Simulation summary

reaction Ti(N(CH3)2)CpN* → Ti(N(CH3)2)(Cp)* + N* on N/Ti-terminated TiN(100) by RPBE//rev-vdW-DF2 → activation barrier from the adsorbed reactant 2.78 eV
H_i near the o-HfO2(100)/a-Al2O3 interface, 3.5 Å into the amorphous Al2O3 from interface 1, bonded to 1 O at charge +1, bonded to 2 Al at charge -1, Fermi level at the VBM of orthorhombic HfO2, against H2 molecules by HSE06 (remark: one site in one model; its depth differs with its charge; not checked against measurements) → formation energy (charge +1) -3.22 eV
Al3Hf in I4/mmm, isolated [110] nanowire with a diameter of 0.79 nm, made, D0₂₂ structure, 16 atoms per repeat, Al12Hf4 by r2SCAN (remark: magnetic here, unlike the bulk, perhaps spuriously; another spin state competes) → density of states at the Fermi level 0.237 states/(eV atom)
wurtzite AlN in P63mc, interstitial Al, net spin 1 μB at charge 0 and 0 μB at charge -1, in a metastable form at charge -1 by DD-r2SCAN (remark: such values missed their lab check) → relaxation energy (charge 0, from the geometry of charge -1) 0.90 eV, Huang Rhys factor (charge 0, from the geometry of charge -1) 18, effective phonon energy (charge 0, along the 0/-1 configuration coordinate) 43 meV, relaxation energy (charge -1, from the geometry of charge 0) 0.79 eV, Huang Rhys factor (charge -1, from the geometry of charge 0) 16, effective phonon energy (charge -1, along the 0/-1 configuration coordinate) 42 meV
hydroxylated α-Al2O3(0001), with 15.3 bridging OH per nm², C atom (bonded to 2 H, N and C) of intact adsorbed AlH3(NEtMe2), coverage 0.73 per nm² by HSE06 ΔSCF on r2SCAN+rVV10 geometries (remark: not checked against measurements) → core-level C 1s binding-energy shift (relative to C bonded to 2 H, N and C in gaseous AlH3(NEtMe2)) -1.18 eV
MoP in P-6m2, Ga interstitial by optB86b-vdW on r2SCAN geometries (remark: not checked against measurements) → solution energy (against bulk Ga) 5.49 eV
InMe3 adsorbed on bare tetragonal SrTiO3(001), SrO-ended, coverage 0.83 per nm², intact by r2SCAN+rVV10 (remark: the real surface's reconstruction is left out) → net Bader charge on the adsorbate -0.17 e, vacuum level shift on adsorption 0.70 eV
monoclinic (P21/c) Hf0.25Zr0.75O2 with Mg on 3.12% of the cation sites and compensating vacancies on 1.56% of the O sites, stress-free, one quasi-random Zr24Hf7MgO63 cell by r2SCAN+rVV10 → mean static permittivity (at fixed strain) 18.8, lowest principal static permittivity (at fixed strain) 15.6, middle principal static permittivity (at fixed strain) 19.7, highest principal static permittivity (at fixed strain) 21.2
BeTe in F-43m, under [110] uniaxial tensile stress by r2SCAN → strain energy (at 15% tensile strain) 121.0 meV/atom, strain energy (at 17.5% tensile strain) 155.3 meV/atom, strain energy (at 20% tensile strain) 191.3 meV/atom, strain energy (at 22.5% tensile strain) 228.1 meV/atom, strain energy (at 25% tensile strain) 265.2 meV/atom, strain energy (at 27.5% tensile strain) 301.9 meV/atom
bilayer of ZrSSe (S-Zr-Se from the bottom) on ZrSSe (Se-Zr-S from the bottom) midway between AcB CbA and AcB AcB stacking, stacking notation starts at the bottom, capitals mark anions by rev-vdW-DF2 (remark: not checked against measurements; sensitive to the choice of valence shells) → energy relative to AcB CbA stacking -1.44 meV per unit cell, interlayer spacing between the facing atomic planes 3.072 Å
Sb interstitial in a-Ti38B25N37, starting positions at the largest voids, after relaxation, mean over sites by r2SCAN (remark: a learned potential made the glass) → Bader charge of Sb (at rest) -0.16 e, Bader volume of Sb (at rest) 24.1 Å³, magnetic moment of Sb (at rest) 0 μB, distance from Sb to its nearest atom (at rest) 2.29 Å
amorphous InGaZnO4 of low density (4.75 g/cm³), O atom (neighbours Zn at 1.82 Å (which has 3 O), In at 2.10 Å (5 O), In at 2.23 Å (5 O); 3.91 Å from the defect) at an O vacancy (charge 0; the missing O was bonded to 3 In and 1 Ga; nearest metals In at 2.0 Å, Ga at 2.0 Å, In at 2.2 Å, In at 2.5 Å and Zn at 3.5 Å), 1 eV broadening, energy scale calibrated to ZnO's measured peak by r2SCAN with a full core hole (remark: such values missed their lab check; a learned potential made the glass) → onset of the O K-edge absorption (where the cross-section reaches 0.25 Mb) 530.65 eV, centroid of the O K-edge absorption (over 528 to 548 eV) 538.54 eV, peak energy of the O K-edge absorption (1st of 5 peaks) 533.1 eV, peak energy of the O K-edge absorption (2nd of 5 peaks) 536.4 eV, peak energy of the O K-edge absorption (3rd of 5 peaks) 538.5 eV, peak energy of the O K-edge absorption (4th of 5 peaks) 542.9 eV